First-principles data

PET-OMAD-S (machine-learned potential) predicts that Sc4ZnC2Pb in P-6m2 has a Voigt–Reuss–Hill shear modulus of 40.80 GPa, a VRH-averaged elastic modulus E of 104.0 GPa, a C11 of 156.6 GPa, a C12 of 51.97 GPa, a C13 of 39.13 GPa and a C33 of 124.8 GPa.

MACE-MPA-0 (machine-learned potential) predicts that ordered Sc0.4In0.4Al0.2N in R-3m (R-3m site ordering, fraction of unlike pairs = 25%) has a Voigt–Reuss–Hill shear modulus of 104.6 GPa, a VRH-averaged elastic modulus E of 265.3 GPa, a C11 of 369.1 GPa, a C12 of 139.6 GPa, a C13 of 93.00 GPa and a C33 of 332.1 GPa.

DFT (PBEsol) gives Pb5GeSe3S3 in P4/mmm a Voigt–Reuss–Hill shear modulus of 30.86 GPa, a VRH-averaged elastic modulus E of 78.38 GPa, a C11 of 99.22 GPa, a C12 of 60.68 GPa, a C13 of 13.12 GPa and a C33 of 138.9 GPa.

SevenNet-l3i5 (machine-learned potential) gives CrAl12 in Im-3 a Voigt–Reuss–Hill shear modulus of 31.20 GPa, a VRH-averaged elastic modulus E of 84.18 GPa, a C11 of 130.4 GPa, a C12 of 73.97 GPa, a C44 of 33.38 GPa and a Poisson's ratio (Voigt–Reuss–Hill average) of 0.349.